DFT results

r2SCAN run on ordered CdS0.4Se0.2Te0.4 (No. 8), (010) slab, thickness t = 6.5 Å finished: valence band maximum below the vacuum level = 5.8 eV
HSE03 run on trirutile O6Ta2V, gold incorporated on the tantalum sublattice (Au_Ta), substitution level 1/8 (remark: not the ground state; doubtful: the cell isn't fully relaxed) finished: theoretical largest energy gap near the Fermi level = 1.170 eV, theoretical electronic gap between occupied and empty levels = 1.170 eV, cell spin magnetic moment = 8 Bohr magnetons, highest spin moment of any atom = 1.658 Bohr magnetons
HSE06 run on Ta2Nb5 (C2/m), neutral Nb-on-Ta antisite, 28-atom cell, Nb-rich (remark: doubtful: it includes the strain energy of another functional's geometry) finished: formation enthalpy = 0.0 eV
r2SCAN+SOC run on Ba2TiSe4 (I4/mmm), (100) surface, 7.4 Å film (remark: doubtful: it includes the strain energy of another functional's geometry) finished: surface energy = 0.5 J/m^2